## stannic oxide in Pbca, No. 61
GGA-PBEsol results
formation enthalpy: -1.72 eV per atom
measured: SnO2 (P42/mnm): formation enthalpy -138.1 kcal/mol (291 K)

## Bi2Ti6P in P-62m, No. 189
revTPSS results
formation enthalpy: -0.58 eV per atom

## NiFe4Mn4 in I4/mmm, No. 139
GGA-PBEsol results
formation enthalpy: 0.09 eV per atom

## CuMgSb in P63/mmc, No. 194
r²SCAN results
formation enthalpy: -0.15 eV per atom